{"formula": "Fe2Cr(PO4)3", "sg": "R-3c", "xc": "r²SCAN+U", "valence-band separation Ev1 − Ev2 within the VBM spin channel [eV]": 0.00}
{"formula": "monoclinic CsRbMnBr4", "sg": "P21/m", "xc": "r²SCAN+U+rVV10", "valence-band separation Ev1 − Ev2 within the VBM spin channel [eV]": 0.24}
{"formula": "monoclinic KCe(CO3)2", "sg": "C2/c", "xc": "r²SCAN+U", "valence-band separation Ev1 − Ev2 within the VBM spin channel [eV]": 0.00, "E_VBM − E_VBM(opposite spin) [eV]": 2.12}
{"formula": "monoclinic K2NpS3", "sg": "C2/m", "xc": "r²SCAN+rVV10", "valence-band separation Ev1 − Ev2 within the VBM spin channel [eV]": 0.00}
{"formula": "rhombohedral MgAl4VO8", "sg": "R3m", "xc": "r²SCAN+U", "valence-band separation Ev1 − Ev2 within the VBM spin channel [eV]": 0.00}
{"formula": "trigonal SrMgRu2O8", "sg": "P-3m1", "xc": "r²SCAN", "valence-band separation Ev1 − Ev2 within the VBM spin channel [eV]": 0.02}
{"formula": "trigonal Ti2NbO6", "sg": "P-31m", "xc": "r²SCAN+U", "valence-band separation Ev1 − Ev2 within the VBM spin channel [eV]": 2.49}
{"formula": "La2ZnCrO6", "sg": "P-1", "xc": "r²SCAN+U", "valence-band separation Ev1 − Ev2 within the VBM spin channel [eV]": 0.01}
{"formula": "tetragonal Cs3Rb(O2)4", "sg": "I-42m", "xc": "r²SCAN+rVV10", "valence-band separation Ev1 − Ev2 within the VBM spin channel [eV]": 0.00}
{"formula": "Mn(OH)Br", "sg": "P63mc", "xc": "r²SCAN+U+rVV10", "valence-band separation Ev1 − Ev2 within the VBM spin channel [eV]": 0.00}
{"formula": "monoclinic Ba2BiAmO6", "sg": "C2/m", "xc": "r²SCAN", "valence-band separation Ev1 − Ev2 within the VBM spin channel [eV]": 0.17}
{"formula": "tetragonal Fr4RhO5", "sg": "I4", "xc": "r²SCAN", "valence-band separation Ev1 − Ev2 within the VBM spin channel [eV]": 0.00}
{"formula": "triclinic Li2AgNiF6", "sg": "P1", "xc": "r²SCAN+U", "valence-band separation Ev1 − Ev2 within the VBM spin channel [eV]": 0.80, "E_VBM − E_VBM(opposite spin) [eV]": 0.28}
{"formula": "tetragonal Mn2GeSe4", "sg": "I-42m", "xc": "r²SCAN+rVV10", "valence-band separation Ev1 − Ev2 within the VBM spin channel [eV]": 0.11}
{"formula": "trigonal Na2PaBr6", "sg": "P-31c", "xc": "r²SCAN+rVV10", "valence-band separation Ev1 − Ev2 within the VBM spin channel [eV]": 0.00, "E_VBM − E_VBM(opposite spin) [eV]": 2.40}
{"formula": "LaMn3Ga4O12", "sg": "Im-3", "xc": "r²SCAN+U", "valence-band separation Ev1 − Ev2 within the VBM spin channel [eV]": 0.00}